crystal	space group	case	functional	ionization potential [eV]
chalcopyrite AgGaS2	I-42d	(110) surface, 8.0 Å film	GGA-PBEsol	5.98